Compound & Space group & Theory & Result \\
\hline
HPZr & P4/nmm & DFT-r2SCAN & formation enthalpy -0.93 eV per atom \\
Ni3Sb4Zr3 & I-43d & G0W0 from r2SCAN (with r2SCAN's spin-orbit coupling added) & theoretical G0W0+SOC direct band gap 0.93 eV; theoretical difference between the direct and fundamental band gaps (G0W0+SOC) 0.18 eV \\